Within r2SCAN on HSE06 geometries, C substituting for O in baddeleyite-type HfO2 (charge +1, spin 1/2, on the O site with 3 Hf at a mean 2.08 Å, about C1 symmetry, nucleus: Hf with 7 O at 2.04 to 2.24 Å, 3.14 Å from the atom with the most spin) (remark: the isotropic part lacks core polarization) is found to have an isotropic ¹⁷⁷Hf hyperfine coupling a of 26.4 MHz and an axial ¹⁷⁷Hf hyperfine coupling b (A∥ = a + 2b) of 1.64 MHz.